Computed values

Crystal, Space group, System, Method, Remark, Result
GeSi3, P-4m2, +2.4% biaxial strain in the (100) plane, DFT (PBE), -, energy relative to the unstrained structure 13.86 meV atom⁻¹; mean in-plane stress σ∥ (positive = tensile) 4.219 GPa
white tin (tin), -, +2% (001) biaxial strain, DFT (PBE), doubtful, energy relative to the unstrained structure 6.383 meV atom⁻¹
CsCl-type CuZr, -, +1.6% [110] uniaxial strain, EAM (force field), -, "energy relative to the unstrained structure 2.108 meV atom⁻¹; uniaxial stress (+ tensile, − compressive) 2.470 GPa"
Mg2Zn2SeTe3, Fmm2, -1% uniaxial strain along [100], MACE-MPA-0 (machine-learned potential), -, "energy relative to the unstrained structure 0.440 meV atom⁻¹; uniaxial stress (+ tensile, − compressive) -0.467 GPa"
TlAlSb2, P-4m2, shear strain of +3% between the [100] and [001] directions, DFT-LDA, -, energy relative to the unstrained structure 2.492 meV atom⁻¹; shear stress component 0.829 GPa
ordered Ge0.5Si0.5O2, C2, "(001)-plane biaxial strain: +2.4%, cell clamped out of plane", rigid-ion Morse (force field), -, energy relative to the unstrained structure 8.972 meV atom⁻¹; mean in-plane stress σ∥ (positive = tensile) 3.334 GPa
Cs2Tl2BrCl5, I4mm, -2.4% [100] uniaxial strain, DFT (PBEsol), -, "energy relative to the unstrained structure 0.938 meV atom⁻¹; uniaxial stress (+ tensile, − compressive) -0.343 GPa"
beta-silicon nitride, P6_3/m, -0.8% (10-10) biaxial strain, RPBE, -, energy relative to the unstrained structure 1.958 meV atom⁻¹; mean in-plane stress σ∥ (positive = tensile) -3.688 GPa